First-principles data

With MACE-MPA-0+D3(BJ) (machine-learned potential), we obtain for Si substituting for Sb in Al3As2Sb (P3m1) (1 in 4) a substitution energy of 0.7 eV. With DFT (LDA), we obtain for Bi substituting for Te (site 3 of 8) in ZrMo3Te8 (Pm) (1 in 16) (remark: doubtful: it includes the strain energy of another functional's geometry) a substitution energy of 0.6 eV. With SCAN, we obtain for Se incorporated on the N sublattice (next to 3 Hf and 3 Zr) in rhombohedral Hf2Zr2CN3 (R3m, rhombohedral) (1 in 12) (remark: doubtful: it includes the strain energy of another functional's geometry) a substitution energy of 4.7 eV. With DFT-PBE, we obtain for K incorporated on the Sr sublattice in hexagonal SrBe3O4 (P-62c, hexagonal) (1 in 6) a substitution energy of 4.4 eV. Calculations on Sn incorporated on the Nb sublattice in tetragonal HfTaNbC3 (I4mm, tetragonal) (1 in 5) with vdW-DF (remark: doubtful: it includes the strain energy of another functional's geometry) yield a substitution energy of 5.7 eV. Calculations on Cu substituting for Zn (site 2 of 2) in MgZn4O5 (I4/mmm) (1 in 20) with DFT-r2SCAN yield a substitution energy of 2.1 eV. With MACE-MPA-0 (machine-learned potential), we obtain for Se incorporated on the As sublattice in icosahedral boron arsenide (B6As) (1 in 4) a substitution energy of -0.2 eV. With DFT-PBEsol, we obtain for Al incorporated on the Zn sublattice (site 1 of 4) in monoclinic MgZn2O3 (Cm, monoclinic) (1 in 12) a substitution energy of -2.7 eV. Calculations on Au incorporated on the Cu sublattice in trigonal CuZnS2 (P3m1, trigonal) (under +2% of biaxial strain in the (0001) plane, 1 in 9) with PET-OMat-S (machine-learned potential) yield a substitution energy of 0.7 eV. With MACE-MPA-0 (machine-learned potential), we obtain for O incorporated on the N sublattice (next to 2 Ti and 4 Zr) in tetragonal ordered Zr0.5Ti0.5N (P4/mmm, tetragonal) (1 in 16) a substitution energy of -1.7 eV. With SCAN, we obtain for W incorporated on the Mo sublattice (next to 6 Se) in hexagonal MoSeTe (P-6m2, hexagonal) (1 in 8) (remark: doubtful: it includes the strain energy of another functional's geometry) a substitution energy of 0.5 eV. Calculations on Al incorporated on the Ge sublattice in trigonal ordered Ge0.5SiSn0.5C (P3m1, trigonal) (1 in 4) with PET-MAD-S 1.6 (machine-learned potential) yield a substitution energy of 0.6 eV. With PBE+D3, we obtain for Cl incorporated on the Te sublattice in cubic ordered HgTe0.75S0.25 (P-43m, cubic) (1 in 12) (remark: doubtful: it includes the strain energy of another functional's geometry) a substitution energy of -0.5 eV. With DFT-PBE, we obtain for Bi incorporated on the Sr sublattice in tetragonal SrHfO3 (1 in 8) a substitution energy of 6.3 eV. With DFT (LDA), we obtain for Pb incorporated on the As sublattice (next to 6 Hf and 3 Ru) in hexagonal ordered HfRuAs0.5P0.5 (P-6, hexagonal) (1 in 6) (remark: doubtful) a substitution energy of 2.9 eV. Calculations on substitutional Li in Cu (1 in 27) with rVV10 (remark: doubtful: it includes the strain energy of another functional's geometry) yield a substitution energy of -0.2 eV.